crystal & symmetry & theory & result \\
\hline
CdGaAlTeS$_3$ & #1 & r²SCAN+rVV10 & theoretical band-gap energy 2.54 eV \\
HoBe$_{13}$ & #226 & r2SCAN meta-GGA & unscreened Drude plasma frequency ħω_p 4.24 eV; lowest plasmon energy ħω_pl 17.75 eV; solar absorptance at zero transmittance 46 %; luminous transmittance of a 10 nm thick film 28 %; average interband contribution to Im(ε) in the 800–2500 nm range 19 \\
HfZr4Cu & P4/mmm & r2SCAN meta-GGA & bulk modulus B 102 GPa \\
MgScInSe$_3$ & #63 & r²SCAN+rVV10 & mean atoms-in-molecules (AIM) basin volume for Mg 6.2 Å³; mean atoms-in-molecules (AIM) basin volume for Sc 11.0 Å³; mean atoms-in-molecules (AIM) basin volume for In 28.7 Å³; mean atoms-in-molecules (AIM) basin volume for Se 34.7 Å³ \\